At the DFT-PBEsol level, Hg6SeTe5 (010) in Cm, No. 8 (6.8 Å film) shows a theoretical lowest direct bandgap of 0.754 eV.
According to DFT-PBE, AgCuAs2S2 in Pmn21 has a unit-cell parameter a of 3.890 Å, a b of 11.88 Å and a c of 5.697 Å.
At the PET-OMat-S+D3(BJ) (machine-learned potential) level, B1 potassium hydride (001) (11.2 Å film) shows a γ_surf of 0.23 J m-2.
At the vdW-DF-C09 level, a neutral Zn monovacancy in ZnCdSe2 in R3m, No. 160 (28-atom cell) (remark: doubtful) shows a net spin magnetic moment per cell of 0.282 μB and a maximum spin magnetic moment on a single atom of 0.051 μB.
According to DFT-PBE, SnGeSi (100) in Imm2, No. 44 (8.2 Å film, hydrogen-capped) has a conduction band minimum below the vacuum level of 3.54 eV.
According to WC, MgCd2SeTe2 (11-20) in P3m1, No. 156 (9.1 Å film) (remark: doubtful: it includes the strain energy of another functional's geometry) has a γ_surf of 0.32 J m-2.
According to PBE+D3(BJ), a film with its surfaces parallel to the (11-20) planes of Al4C2Si (about 7 Å thick (on the ordered crystal's own axes), with Ge for the outermost Si) has a conduction band minimum below the vacuum level of 3.90 eV.
At the DFT-PBEsol level, a Ga-for-Si substitution (site 3 of 10) in Ge2Si5 in R3m, No. 160 (1 in 30) shows an energy of substitution of 0.52 eV.
At the DFT-r2SCAN level, a neutral Nb monovacancy (6-fold site) in Nb3Ga2 in P4/mbm, No. 127 (30-atom cell) shows a density of states N(E) averaged over approximately E_F ± 0.4 eV of 0.494 states/eV per atom.
According to GFN1-xTB (tight binding), B2PN in P-4m2, No. 115 has a shear modulus (VRH average) of 190.8 GPa, an E_Hill of 450.6 GPa and an E_mix (ref. BN and BP, both F-43m) of 475.1 meV per atom.
At the DFT-PBEsol level, a neutral P vacancy (site 3 of 5) in GaAl4P5 in Cm (30-atom cell) shows an avg. 1NN radial relaxation around the defect (+ outward, − inward) of -0.216 Å and a largest displacement of a host atom of 0.352 Å.
According to DFT-PBE, Fe3NiSb7As in Pm, No. 6 has a mass per unit volume of 7.960 g/cm³, a ⟨d_NN⟩ of 2.522 Å, a unit-cell parameter a of 5.686 Å, a b of 3.287 Å, a c of 12.88 Å and a lattice angle β of the conventional cell of 90.73 deg.